Computed values

Compound  Case  Theory  Remark  Result
additional C atom in a-TaN  in one cell, at the most stable site, with nearby atoms Ta 2.15, Ta 2.17, Ta 2.18, Ta 2.20, Ta 2.22, Ta 2.35 Å away, without zero-point energy  PBEsol on rescaled r2SCAN geometries  not checked against measurements; a learned potential made the glass  solution energy at the most stable site (per atom, from diamond) -0.63 eV
an extra Cl atom in amorphous Ta36Si14N50  in one cell, at the most stable site, with nearby atoms Ta 2.62, Ta 2.82, Si 2.86, N 2.87, N 2.89, N 2.90, Ta 2.95, Ta 2.97, Ta 3.25 Å away, without zero-point energy  r2SCAN  not checked against measurements; a most stable site has a host atom moved to another place, and a lower one may have been missed; a learned potential made the glass  solution energy at the most stable site (per atom, from Cl2 gas) -0.77 eV
additional H atom in a-Ti35Si22N43  one cell, most stable site, distances to neighboring Ti atoms 1.84, 1.84 and 1.93 Å, without ZPE correction  r2SCAN  not checked against measurements; a learned potential made the glass  solution energy at the most stable site (per atom, from H2 gas) -0.25 eV
additional H atom in a-Ti35Al15N50  avg. over cells, w/o ZPE  PBEsol on rescaled r2SCAN geometries  not checked against measurements; a learned potential made the glass  solution energy at the most stable site (per atom, from H2 gas) -0.68 eV
additional Cl atom in a-Ti37Al27C36  avg. over cells, w/o ZPE  PBEsol on rescaled r2SCAN geometries  not checked against measurements; a site's energy may be too low, if the glass itself settled; a most stable site has a host atom moved to another place, and a lower one may have been missed; a learned potential made the glass  solution energy at the most stable site (per atom, from Cl2 gas) -0.79 eV
additional N atom in a-WN  before zero-point correction, for one supercell, atom in its lowest-energy position 1.99 Å, 1.99 Å, 2.07 Å and 2.23 Å from four nearby W atoms  PBEsol on rescaled r2SCAN geometries  not checked against measurements; a learned potential made the glass  solution energy at the most stable site (per atom, from N2 gas) -0.71 eV
an extra F atom in amorphous WSi2  mean over cells, without zero-point energy  r2SCAN  not checked against measurements; a cell of the glass isn't fully settled; a most stable site has a host atom moved to another place, and a lower one may have been missed; a learned potential made the glass  solution energy at the most stable site (per atom, from F2 gas) -2.62 eV
additional H atom in a-Ta36Si14N50  in one cell, at the most stable site, with nearby atoms Ta 1.83, Ta 1.90, N 2.24 Å away, without zero-point energy  r2SCAN  not checked against measurements; a learned potential made the glass  solution energy at the most stable site (per atom, from H2 gas) -0.59 eV
an extra F atom in amorphous TaN  in one cell, at the most stable site, with nearby atoms Ta 2.16, Ta 2.16, N 2.50 Å away, without zero-point energy  RPBE on rescaled r2SCAN geometries  not checked against measurements; a learned potential made the glass  solution energy at the most stable site (per atom, from F2 gas) -3.62 eV
additional O atom in a-Ta4N  avg. over cells, w/o ZPE  r2SCAN  not checked against measurements; a most stable site has a host atom moved to another place, and a lower one may have been missed; a learned potential made the glass  solution energy at the most stable site (per atom, from triplet O2 gas) -4.36 eV
additional O atom in a-Ti42Si8N50  avg. over cells, w/o ZPE  PBEsol on rescaled r2SCAN geometries  not checked against measurements; a learned potential made the glass  solution energy at the most stable site (per atom, from triplet O2 gas) -4.40 eV
an extra N atom in amorphous Ta4N5  mean over cells, without zero-point energy  RPBE on rescaled r2SCAN geometries  not checked against measurements; the glass itself settled at a site, which makes this unsure; a most stable site has a host atom moved to another place, and a lower one may have been missed; a learned potential made the glass  solution energy at the most stable site (per atom, from N2 gas) -1.21 eV
additional O atom in a-Ta75Si25  in one cell, at the most stable site, with nearby atoms Ta 2.07, Ta 2.11, Ta 2.12, Ta 2.14, Ta 2.15 Å away, without zero-point energy  r2SCAN  not checked against measurements; a learned potential made the glass  solution energy at the most stable site (per atom, from triplet O2 gas) -4.00 eV
an extra H atom in amorphous WSi2  mean over cells, without zero-point energy  PBEsol on rescaled r2SCAN geometries  not checked against measurements; a cell of the glass isn't fully settled; a learned potential made the glass  solution energy at the most stable site (per atom, from H2 gas) -0.14 eV
additional O atom in a-TiSi  in one cell, at the most stable site, with nearby atoms Ti 2.02, Ti 2.03, Ti 2.10, Ti 2.17, Ti 2.23 Å away, without zero-point energy  PBEsol on rescaled r2SCAN geometries  not checked against measurements; a site's energy may be too low, if the glass itself settled; a learned potential made the glass  solution energy at the most stable site (per atom, from triplet O2 gas) -3.97 eV
an extra O atom in amorphous W2N  in one cell, at the most stable site, with nearby atoms W 1.99, W 2.05, W 2.25, N 2.27 Å away, without zero-point energy  PBEsol on rescaled r2SCAN geometries  not checked against measurements; a cell of the glass isn't fully settled; a learned potential made the glass  solution energy at the most stable site (per atom, from triplet O2 gas) -2.62 eV
additional H atom in a-Ti42Si8N50  before zero-point correction, for one supercell, atom in its lowest-energy position 2.06 Å, 2.08 Å, 2.16 Å and 2.27 Å from four nearby Ti atoms  PBEsol on rescaled r2SCAN geometries  not checked against measurements; a learned potential made the glass  solution energy at the most stable site (per atom, from H2 gas) -0.38 eV
additional H atom in a-TiN  one cell, most stable site, distances to neighboring Ti atoms 1.85, 1.90 and 1.91 Å, without ZPE correction  PBEsol on rescaled r2SCAN geometries  not checked against measurements; a learned potential made the glass  solution energy at the most stable site (per atom, from H2 gas) -0.66 eV
an extra O atom in amorphous WSi2  in one cell, at the most stable site, with nearby atoms Si 1.70, Si 1.75, Si 1.91 Å away, without zero-point energy  PBEsol on rescaled r2SCAN geometries  not checked against measurements; a learned potential made the glass  solution energy at the most stable site (per atom, from triplet O2 gas) -2.83 eV
an extra O atom in amorphous Ru37Ta37N26  in one cell, at the most stable site, with nearby atoms Ta 2.05, Ta 2.15, Ta 2.17 Å away, without zero-point energy  r2SCAN  not checked against measurements; a learned potential made the glass  solution energy at the most stable site (per atom, from triplet O2 gas) -3.78 eV
additional O atom in a-WN  one cell, most stable site, distances to neighboring W atoms 1.98, 2.07 and 2.14 Å, without ZPE correction  r2SCAN  not checked against measurements; the glass itself settled at a site, which makes this unsure; a learned potential made the glass  solution energy at the most stable site (per atom, from triplet O2 gas) -2.68 eV
additional O atom in a-TaC  before zero-point correction, for one supercell, atom in its lowest-energy position 2.03 Å, 2.12 Å, 2.12 Å and 2.36 Å from four nearby Ta atoms  PBEsol on rescaled r2SCAN geometries  not checked against measurements; a learned potential made the glass  solution energy at the most stable site (per atom, from triplet O2 gas) -3.61 eV
additional C atom in a-Ta2N  in one cell, at the most stable site, with nearby atoms Ta 2.24, Ta 2.28, Ta 2.31, Ta 2.37, Ta 2.40, Ta 2.41, Ta 2.54 Å away, without zero-point energy  r2SCAN  not checked against measurements; a learned potential made the glass  solution energy at the most stable site (per atom, from diamond) -1.13 eV
an extra Cl atom in amorphous Ta4N5  in one cell, at the most stable site, with nearby atoms Ta 2.52, Ta 2.54, N 2.65, N 2.65, N 2.73, Ta 2.73, Ta 2.96, Ta 3.17, Ta 3.20 Å away, without zero-point energy  PBEsol on rescaled r2SCAN geometries  not checked against measurements; the glass itself settled at a site, which makes this unsure; a most stable site has a host atom moved to another place, and a lower one may have been missed; a learned potential made the glass  solution energy at the most stable site (per atom, from Cl2 gas) -0.76 eV